DFT results

r²SCAN predicts that the (001) surface of Hf2Au8Zn (Immm) (12.7 Å film) has a work function of 4.26 eV.
PBEsol gives the (11-20) surface of IrCo3Ni (R3m) (6.4 Å film) a work function of 4.63 eV.
PBEsol predicts that a (001) slab of Nb₁₁W (Immm) (4.9 Å slab) has a work function of 3.73 eV.
PBEsol predicts that a (110) slab of InSnBi (F4̄3m) (10.3 Å slab) has a work function of 4.12 eV.